Calculated properties

DD-r²SCAN + one-dimensional multiphonon theory with HSE06 coupling predicts that a pair made of a substitutional Ti impurity at the Hf site and a N interstitial defect (Ti_{Hf}–N_{i}) in monoclinic HfO2 (space group P2_1/c) (total spin moment of 0 μB in the -1 charge state and 1 μB in the -2 charge state, with a metastable structure in the -1 charge state) (remark: one charge is never the lowest (negative U); depends on where the coupling is taken; such values missed their lab check badly, and real capture can be far faster) has a direct multiphonon capture cross-section at 300 K (electron capture at charge -1) of 1.5e-19 cm².

RPBE on r²SCAN geometries gives In diffusion by exchange with a vacancy in TiAlN2 (space group I4_1/amd) (ordered-alloy cell, substitutional defect at N as a complex with a N monovacancy) (remark: the same calculation in r2SCAN missed its lab check; an upper bound; diffusion in real samples may be far faster) an activation energy of diffusion with equilibrium vacancies (against N2) of 4.72 eV.

RPBE//rev-vdW-DF2 predicts that *CH3CH2CH2C → *CH3CH2CHC + *H on the Co/Si-terminated CoSi2(110) facet has an activation barrier from the adsorbed reactant of 1.02 eV.

HSE06 ΔSCF on r²SCAN+rVV10 geometries gives a C atom (bonded to H and 2 C, and to N of the surface) of intact adsorbed Ru(EtCp)2 on bare, unpassivated (10-10) AlN (coverage = 0.59/nm2) (remark: its lab check passed, but had no case like this; partly dissociated, with a bond stretched by over 18%) a core-level C 1s binding energy (from the vacuum level of the adsorbate-free surface, calibrated to one measured line) of 290.82 eV.

r²SCAN+rVV10 predicts that the etch step F2(g) → F (on the site's neighbour Si) + F (on the site's own Si), with the surface's Si-Si parted (the first reaction of F2 near the Si-Si back bond of (*Si)(*SiH)SiF2; once the site has reacted with 1 HF) on (110) surface of silicon with every outermost atom terminated by a single hydrogen atom (periodic slab with a lateral area of 1.25 nm²) (remark: the saddle may be that of another motion; so low a frequency is only rough) has a lower bound on the transition state's imaginary frequency of 59 cm-1.

scalar-relativistic r²SCAN gives an isolated neutral Re–Os atom pair (lowest-lying state found, measured from the free-atom dissociation limit) (remark: not checked against measurements; lacks spin-orbit coupling, which matters here) an interaction energy (1.8 Å apart) of -1.540 eV and an interaction energy (2 Å apart) of -3.651 eV.

DFT-r2SCAN gives an In atom (bonded to 5 O; 2.62 Å from the defect) at interstitial H (charge -1; as a hydroxyl; nearest metals Zn at 2.3 Å, Zn at 2.3 Å, Zn at 2.6 Å, In at 2.6 Å and In at 2.6 Å) in amorphous In-Zn-O with In:Zn = 1:5 (remark: such values missed their lab check, which had only other elements; a learned potential made the glass; metals trap two of the electrons, and in HSE06 such forms are almost never as stable as charge +1) a quadrupole coupling C_Q of ¹¹⁵In of 299 MHz and a field-gradient asymmetry η of 0.77.

DD-PBE0 on HSE06 geometries predicts that a pair made of a substitutional Al impurity at the Hf site and a substitutional N impurity at the O site (Al_{Hf}–N_{O}) in HfZrO4 (space group Pc) (polar orthorhombic phase, Hf and Zr in alternate (001) planes, charge +1, spin 1/2, on the O site with 2 Hf and 1 Zr at a mean 2.11 Å, about C1 symmetry, nucleus: N with 1 O at 1.40 Å, 1 Al at 1.93 Å and 1 Zr at 2.36 Å, part of the defect and with the most spin) has an isotropic ¹⁴N hyperfine coupling a of 30.6 MHz, an axial ¹⁴N hyperfine coupling b (A∥ = a + 2b) of 41.7 MHz, a quadrupole coupling eQVzz/h of ¹⁴N of -6.65 MHz and a net spin on the atom (in its Voronoi cell) of 0.804 electrons.

r²SCAN+rVV10 predicts that a surface W atom (bonded to H, O and 10 W, and to S of the adsorbate; 1.1 Å below the adsorbate-free surface's top heavy atom) beside the adsorbed product of the step H2S → SH* + H* (H2S dissociates at a bond to H) on W(110), with half a layer of O in threefold hollows (2×1) (coverage 0.88 per nm²) (remark: the product may have lower forms) has a bond length W-H of 2.05 Å, a bond length W-O of 2.13 Å, a shortest bond length W-W of 2.69 Å, a longest bond length W-W of 3.26 Å and a bond length W-S (to the adsorbate) of 2.51 Å.

HSE06 on r²SCAN geometries predicts that an In atom (bonded to 6 O; 2.48 Å from the defect) at interstitial H (charge +1; as a hydroxyl; nearest metals Zn at 2.4 Å, In at 2.5 Å, In at 2.6 Å, In at 2.7 Å and Zn at 2.8 Å) in amorphous In-Zn-O with In:Zn = 2:1 (remark: such values missed their lab check, which had only other elements; a learned potential made the glass) has a quadrupole coupling C_Q of ¹¹⁵In of -278 MHz.

CCSD(T)//ωB97X-D3(BJ) gives gaseous AlCl2(dmp) (name: dichloro(3-dimethylaminopropyl)aluminium) (remark: not checked against measurements; the ion is at best metastable) an anion vertical detachment energy of 1.47 eV.

binary-encounter-Bethe (BEB) theory on G0W0 levels//ωB97X-D3(BJ) predicts that gaseous AlCl3(C2H4) (name: trichloro(ethylene)aluminium) (remark: this method missed its lab check) has a peak total electron-impact ionization cross section of 18.0 Å².

PBEsol on r²SCAN geometries predicts that Os diffusion by exchange with a vacancy in RhAl (space group Pm-3m) (Rh-substitutional, in a pair with V_Rh, rich limits at Δμ_i = 0 or zero vacancy formation energy, whichever is reached first, without other compounds) (remark: the same calculation in r2SCAN missed its lab check; diffusion in real samples may be far faster) has an activation energy of diffusion with equilibrium vacancies (Rh-rich) of 6.59 eV and an activation energy of diffusion with equilibrium vacancies (Al-rich) of 4.66 eV.

r²SCAN+rVV10 predicts that a Cl atom (in BCl2; bonded to B; one of 2 alike) of the adsorbed product of the step Si-H* + BCl3 → Si-BCl2* + HCl on (2×1)-reconstructed Si0.5Ge0.5(100) with each dimer atom capped by a single H (coverage = 0.82/nm2) (remark: one random arrangement of the alloy; the product may have lower forms) has a bond length Cl-B of 1.75 Å and a height above the adsorbate-free surface's top heavy atom of 3.0 Å.

DD-PBE0 on HSE06 geometries gives a pair made of a Si-on-N antisite and a Si-on-N antisite (Si_{N}–Si_{N}) in beta-Si3N4 (charge +1, spin 1/2, on the N site with 3 Si at a mean 1.73 Å and the N site with 3 Si at a mean 1.73 Å, about C3 symmetry, nucleus: N with 3 Si at 1.72 Å, 6.01 Å from the atom with the most spin) (remark: this charge is never the stable one) an isotropic ¹⁴N hyperfine coupling a of 0.90 MHz, an axial ¹⁴N hyperfine coupling b (A∥ = a + 2b) of 0.18 MHz, a quadrupole coupling eQVzz/h of ¹⁴N of -1.93 MHz and a net spin on the atom (in its Voronoi cell) of 0.003 electrons.

BEEF-vdW on rev-vdW-DF2 geometries gives an ordered monolayer of the aminosilane C12H29NSi (O-H* + R-SiMe2(NMe2) → O-SiMe2R* + HNMe2, R = octyl) on 4H-SiC(0001), with one OH on each top Si atom (areal density 3.05 nm⁻², 1-molecule supercell) (remark: this kind of calculation missed its lab check; on the hexagonally stacked one of this polytype's two terraces; such changes were mostly too negative; the uncoated slab has two close forms, which differ in work function) a change in work function on coating (the step in the vacuum level, with no band bending) of -0.05 eV.